First-principles data

1. gaseous MoCl2(NH2), name: amidodichloromolybdenum: ωB97X-D3(BJ) Hirshfeld charge q(Mo) 0.58 e, Hirshfeld charge on each Cl atom -0.25 e, Hirshfeld charge on the NH2 ligand -0.08 e, Hirshfeld ρs(Mo) 2.73, Hirshfeld spin density on each chlorine atom 0.11, sum of Hirshfeld atomic spin populations over the amido ligand 0.06
2. gaseous MoCl3(OiPr), name: trichloro(isopropoxo)molybdenum: ωB97X-D3(BJ) Hirshfeld charge q(Mo) 0.66 e, Hirshfeld q_min(Cl) -0.20 e, max. Hirshfeld charge on one Cl atom -0.19 e, Hirshfeld charge on the isopropoxide ligand -0.05 e, Hirshfeld ρs(Mo) 1.54, lowest Hirshfeld spin population on a single Cl atom 0.11
3. gaseous MoO(Me-amd)2⁻, doublet, anion of: bis(N,N'-dimethylacetamidinato)oxomolybdenum: ωB97X-D3(BJ) (remark: the ion is at best metastable) Hirshfeld charge q(Mo) 0.61 e, Hirshfeld charge q(O) -0.47 e, least positive Hirshfeld charge on one N,N'-dimethylacetamidinato ligand -0.80 e, most positive Hirshfeld charge on one N,N'-dimethylacetamidinato ligand -0.34 e, Hirshfeld ρs(Mo) 0.08, Hirshfeld ρs(O) 0.03
4. gaseous Mo(EtCp)(CO)2⁻, singlet, anion of: dicarbonyl(ethylcyclopentadienyl)molybdenum: ωB97X-D3(BJ) Hirshfeld charge q(Mo) 0.26 e, net Hirshfeld charge on the ethylcyclopentadienyl (EtCp) ligand -0.45 e, Hirshfeld charge per carbonyl ligand -0.40 e